Simulation summary

LDA run on Pd₉AgSn₂ (space group P4/mmm, #123), neutral C in an interstitial position, 24-site supercell, all Δμ = 0 relative to the elemental phases (remark: doubtful: it includes the strain energy of another functional's geometry) finished: formation energy = 0.9 eV
BEEF-vdW run on Ba₂LaZrO₆ (space group C2/m, #12), neutral Zr antisite on the Ba site, supercell size: 30 atoms finished: mean density of states in a window of roughly ±0.4 eV centred on E_F = 0.686 states/eV per atom
r2SCAN run on LaSnSe (space group P4/nmm), (100) surface, 16.7 Å film finished: specific surface energy = 0.9 J m⁻²
PBEsol run on Yb₂Sb₄O₈BrCl (space group I4/mmm, #139) finished: V/N = 15 Å^3/atom
HSE06 run on IrNi₅ (space group Cm, #8) finished: total magnetic moment per atom = 0.8 μ_B/atom
PET-MAD-S 1.6 (machine-learned potential) run on ZnBi₂F₈ (space group C2/m, #12) finished: wavenumber of the lowest-lying optical phonon at the Brillouin zone centre (negative if imaginary) = 77.34 cm-1
HSE06 run on Ru₄RhAl₅ (space group P4/mmm, #123), (110) slab, d_slab = 8.4 Å finished: vacuum work function = 4.9 eV
optB88-vdW run on WMoSe₂Te₂ (space group Pmm2, #25), neutral Te vacancy defect (next to 3 Mo), 24-site supercell, all Δμ = 0 relative to the elemental phases finished: formation energy = 2.7 eV